First-principles data

DFT-LDA predicts that a two-dimensional (2D) nanosheet of MoSe2 (uniaxial strain of -1.2% in the sheet plane, transverse to the shortest primitive vector) has a harmonic average of the effective mass of holes over crystal directions of 0.650 m_0, a strain energy per atom of 1.651 meV atom⁻¹ and a uniaxial stress (tension positive) of -1.451 N/m.

GFN1-xTB (tight binding) gives orthorhombic TaWMo2S8 (Pmm2) (remark: without LO-TO splitting) a top zone-centre optical mode of 430 cm⁻¹.

DFT (PBE) predicts that SnF2 (P42/mnm) has a calculated smallest direct gap of 2.678 eV.

PET-OMat-S+D3(BJ) (machine-learned potential) predicts that trigonal In3GaSe4 (P3m1) has a bulk modulus of 28 GPa.

r2SCAN+D3(BJ) gives monoclinic As2Se3 (C2/m) a lowest zone-center optical phonon frequency (negative if imaginary) of 44.84 cm⁻¹.

AM05 gives a two-dimensional (2D) nanosheet of ZrVAs2Cl2 a density of states within about 0.2 eV of the Fermi energy of 0.667 states/eV per atom.

r2SCAN+rVV10 gives cubic VGa3 (Pm-3n) (remark: not the ground state) a calculated bandgap of 0.00 eV.

r2SCAN meta-GGA predicts that cubic Sr2ZrTiO6 (Fm-3m) has an enthalpy of formation of -3.55 eV per atom.

DFT-LDA gives monoclinic InGa2Al3N6 (Cm) an atomic volume of 11.3 Å³/atom.

DFT (PBE) gives hexagonal HoB2 (P6/mmm) (-2% biaxial strain parallel to (0001)) a strain perpendicular to the (0001) plane of 0.861 %.

RPBE predicts that orthorhombic Ba3LaBi2 (Immm) has a calculated bandgap of 0.00 eV.

DFT (PBEsol) gives tetragonal Ca2TiSiO6 (P4/mmm) a lowest zone-center optical phonon frequency (negative if imaginary) of 31.58 cm⁻¹, an average electronic part of the relative permittivity of 5.107, a long-wavelength index of refraction (isotropic average) of 2.260 and an optical birefringence (extraordinary minus ordinary) of -0.095.